* Ni2CoIn3 intermetallic (#65), lattice parameters set to Ni2AuIn3 values: r2SCAN net moment 0.4 μB/atom
* yttrium titanium oxide (Y3TiO) (#221): OFR2 net moment 0.4 μB/atom
* cobalt silicide (Co3Si) (#225): PBEsol net moment 0.9 μB/atom
* barium copper oxide (BaCu3O4) (#65), +2% (010) biaxial strain: r2SCAN net moment 0.1 μB/atom